Crystal  Space group  Case  Functional  Result
SrGe2I6  -  sheet  HSE12s  theoretical widest gap near the Fermi level 3.018 eV; theoretical gap between filled and empty levels 3.018 eV
cation-ordered rock-salt Li3NbO4  -  Ga_Nb center, substitution level 1/4  WC  net spin moment of the cell 2 μB; largest spin moment on one atom 0.344 μB
Al4CoRh5  P4/mmm, no. 123  -  vdW-DF  net moment 0.28 μB per atom
Al3Cu2NiZr3  P-62m, no. 189  -  EAM (force field)  lowest optical phonon at the zone centre (negative if imaginary) 104.7 cm⁻¹
B3Ru2  P63/mmc, no. 194  Ge_Ru center, substitution level 1/16  r2SCAN+D3(BJ)  density of states within about 0.4 eV of the Fermi level 0.238 states/eV per atom
Ba2Ca7  P-31m  (0001) surface, 9.7 Å film  DFT-PBEsol  work function 2.78 eV
MgCdSSe  Pmn21  (100) surface, 4.2 Å film  DFT (LDA)  electron affinity 3.71 eV
Hg3ZnSe2Te2  R3m  -  DFT (r2SCAN)  energy of formation -0.29 eV per atom